Calculations on MnCoRh₆ in P4/mmm, no. 123 with DFT-r2SCAN yield a plasma frequency ωp of 4.69 eV, an rms band velocity at the Fermi level of 3.24 ×10⁵ m/s, a resistivity–mean free path product (ρλ) of 8.03 ×10⁻¹⁶ Ω m², a smallest intraband plasma frequency of 4.34 eV, a ħω_p (max) of 4.86 eV and a ρλ along the most favorable axis of 7.68 ×10⁻¹⁶ Ω m².
Calculations on PdV₄Se₈ in F-43m, no. 216 with DFT-r2SCAN yield a plasma frequency ωp of 2.12 eV, an rms band velocity at the Fermi level of 2.40 ×10⁵ m/s, a resistivity–mean free path product (ρλ) of 30.5 ×10⁻¹⁶ Ω m² and a current spin polarization of -44 %.
Calculations on ZnTi₄N₃ in P6₃/mmc, no. 194 with DFT-r2SCAN yield a plasma frequency ωp of 3.14 eV, an rms band velocity at the Fermi level of 2.81 ×10⁵ m/s, a resistivity–mean free path product (ρλ) of 14.8 ×10⁻¹⁶ Ω m², a smallest intraband plasma frequency of 2.73 eV, a ħω_p (max) of 3.33 eV and a ρλ along the most favorable axis of 13.0 ×10⁻¹⁶ Ω m².
Calculations on CaMg₆ in Pnma, no. 62 with DFT-r2SCAN yield a plasma frequency ωp of 3.29 eV, an rms band velocity at the Fermi level of 5.41 ×10⁵ m/s, a resistivity–mean free path product (ρλ) of 26.5 ×10⁻¹⁶ Ω m², a smallest intraband plasma frequency of 2.90 eV, a ħω_p (max) of 3.73 eV and a ρλ along the most favorable axis of 21.7 ×10⁻¹⁶ Ω m².
Calculations on Y3Mg9Pd2 in Immm with DFT-r2SCAN yield a plasma frequency ωp of 3.39 eV, an rms band velocity at the Fermi level of 3.68 ×10⁵ m/s, a resistivity–mean free path product (ρλ) of 17.7 ×10⁻¹⁶ Ω m², a smallest intraband plasma frequency of 3.26 eV, a ħω_p (max) of 3.60 eV and a ρλ along the most favorable axis of 14.6 ×10⁻¹⁶ Ω m².
Calculations on LaMgPd₄Al₂ in R-3m, no. 166 with DFT-r2SCAN yield a plasma frequency ωp of 4.88 eV, an rms band velocity at the Fermi level of 5.96 ×10⁵ m/s, a resistivity–mean free path product (ρλ) of 13.4 ×10⁻¹⁶ Ω m², a smallest intraband plasma frequency of 3.87 eV, a ħω_p (max) of 5.32 eV and a ρλ along the most favorable axis of 11.4 ×10⁻¹⁶ Ω m².
Calculations on Ta5W in Cmmm with DFT-r2SCAN yield a plasma frequency ωp of 6.91 eV, an rms band velocity at the Fermi level of 5.50 ×10⁵ m/s, a resistivity–mean free path product (ρλ) of 6.06 ×10⁻¹⁶ Ω m², a smallest intraband plasma frequency of 5.90 eV, a ħω_p (max) of 8.07 eV and a ρλ along the most favorable axis of 4.38 ×10⁻¹⁶ Ω m².
Calculations on MgPdAu₆ in P-6m2, no. 187 with DFT-r2SCAN yield a plasma frequency ωp of 6.53 eV, an rms band velocity at the Fermi level of 9.17 ×10⁵ m/s, a resistivity–mean free path product (ρλ) of 11.4 ×10⁻¹⁶ Ω m², a smallest intraband plasma frequency of 6.28 eV, a ħω_p (max) of 7.00 eV and a ρλ along the most favorable axis of 10.4 ×10⁻¹⁶ Ω m².
Calculations on Ca₃Cu₂Ga₉ in Immm, no. 71 with DFT-r2SCAN yield a plasma frequency ωp of 3.64 eV, an rms band velocity at the Fermi level of 7.00 ×10⁵ m/s, a resistivity–mean free path product (ρλ) of 27.6 ×10⁻¹⁶ Ω m², a smallest intraband plasma frequency of 2.81 eV, a ħω_p (max) of 4.44 eV and a ρλ along the most favorable axis of 19.2 ×10⁻¹⁶ Ω m².
With DFT-r2SCAN, we obtain for Hf3Pd in Cmcm a plasma frequency ωp of 2.39 eV, an rms band velocity at the Fermi level of 2.26 ×10⁵ m/s, a resistivity–mean free path product (ρλ) of 21.3 ×10⁻¹⁶ Ω m², a smallest intraband plasma frequency of 1.95 eV, a ħω_p (max) of 2.90 eV and a ρλ along the most favorable axis of 14.4 ×10⁻¹⁶ Ω m².
With r2SCAN+rVV10, we obtain for Sb₃Te in Pmm2, no. 25 a plasma frequency ωp of 7.43 eV, an rms band velocity at the Fermi level of 10.9 ×10⁵ m/s, a resistivity–mean free path product (ρλ) of 10.6 ×10⁻¹⁶ Ω m², a smallest intraband plasma frequency of 6.25 eV, a ħω_p (max) of 8.62 eV and a ρλ along the most favorable axis of 8.06 ×10⁻¹⁶ Ω m².
Calculations on Pd₆Au₃Zn in P2₁/m, no. 11 with DFT-r2SCAN yield a plasma frequency ωp of 4.43 eV, an rms band velocity at the Fermi level of 4.18 ×10⁵ m/s, a resistivity–mean free path product (ρλ) of 12.6 ×10⁻¹⁶ Ω m², a smallest intraband plasma frequency of 3.80 eV, a ħω_p (max) of 4.79 eV and a ρλ along the most favorable axis of 10.2 ×10⁻¹⁶ Ω m².
With DFT-r2SCAN, we obtain for La3Rh2IrSn3 in P-62m a plasma frequency ωp of 2.70 eV, an rms band velocity at the Fermi level of 2.82 ×10⁵ m/s, a resistivity–mean free path product (ρλ) of 21.9 ×10⁻¹⁶ Ω m², a smallest intraband plasma frequency of 2.69 eV, a ħω_p (max) of 2.73 eV and a ρλ along the most favorable axis of 21.0 ×10⁻¹⁶ Ω m².
With r2SCAN+rVV10, we obtain for La₄SiTe₃ in I4/mmm, no. 139 a plasma frequency ωp of 3.52 eV, an rms band velocity at the Fermi level of 5.97 ×10⁵ m/s, a resistivity–mean free path product (ρλ) of 24.5 ×10⁻¹⁶ Ω m², a smallest intraband plasma frequency of 3.11 eV, a ħω_p (max) of 3.71 eV and a ρλ along the most favorable axis of 22.3 ×10⁻¹⁶ Ω m².
Calculations on manganese(III) sulfide (Mn₂S₃) in C2/m, no. 12 with DFT-r2SCAN yield a plasma frequency ωp of 2.32 eV, an rms band velocity at the Fermi level of 3.87 ×10⁵ m/s, a resistivity–mean free path product (ρλ) of 38.2 ×10⁻¹⁶ Ω m², a smallest intraband plasma frequency of 1.84 eV, a ħω_p (max) of 2.64 eV and a ρλ along the most favorable axis of 30.5 ×10⁻¹⁶ Ω m².
With DFT-r2SCAN, we obtain for ScPd₂Al₂ in C2/m, no. 12 a plasma frequency ωp of 4.02 eV, an rms band velocity at the Fermi level of 5.50 ×10⁵ m/s, a resistivity–mean free path product (ρλ) of 17.3 ×10⁻¹⁶ Ω m², a smallest intraband plasma frequency of 3.37 eV, a ħω_p (max) of 5.00 eV and a ρλ along the most favorable axis of 11.7 ×10⁻¹⁶ Ω m².